Computed values

formula; space group; system; method; remark; result; measured
TaW3; Immm; -1% biaxial strain in the (001) plane; HSE06 hybrid DFT; -; "DOS near E_F (about ±0.2 eV) 0.310 states/eV per atom; avg. Fermi velocity v_F 8.533 10⁵ m/s; strain energy 5.138 meV atom⁻¹; average in-plane normal stress (+ tensile, − compressive) -5.197 GPa"; -
Rb3LaCl6; #148; -; SevenNet-0 (machine-learned potential); -; "Voigt–Reuss–Hill shear modulus 6.02 GPa; aggregate Young's modulus Y (VRH) 16.00 GPa; C11 26.39 GPa; C12 14.84 GPa; C13 10.20 GPa; C33 20.55 GPa"; -
Hg3As2I2; C2/m; -; r²SCAN+D3(BJ); without LO-TO splitting; highest optical phonon frequency at Γ 227 cm⁻¹; -
Sr3Ti2PbO9; #164; -; r2SCAN meta-GGA; -; electron band mass 0.52 m0; -
ScTi2B6; #191; -; r2SCAN meta-GGA; -; volume per atom 9.0 Å³ per atom; -
InGeTe3; #162; -; DFT-LDA; -; volume per atom 30.4 Å³ per atom; -
AlNb2GaSb2; #115; -; r2SCAN meta-GGA; -; heat of formation -0.29 eV atom⁻¹; -
Ga2Al3P4As; #44; at 8 GPa; PET-OMAD-S (machine-learned potential); -; volume per atom 19.1 Å³ per atom; -
VRhSn; #216; -; HSE06 hybrid DFT; -; calculated direct gap E_g,dir 1.685 eV; -
CdBe4S2Se3; #160; -; DFT (PBEsol); -; electron band mass 0.38 m0; -
monoclinic ZrO2; -; -; PET-OMAD-S (machine-learned potential); -; "directionally averaged lattice thermal conductivity κ_L at room temperature 9.057 W/mK; average lattice thermal conductivity of the isotopically pure crystal at room temperature 9.146 W/mK"; thermal conductivity = 7.1 W/(m K) (monoclinic, ceramic, 298 K)
SiGeO4; #1; at 6 GPa; HSE06+BSE; -; "binding energy E_b of the lowest-energy direct exciton 0.995 eV; first bright exciton energy E_X 5.659 eV; RI at 589 nm (incl. excitons) 1.750"; -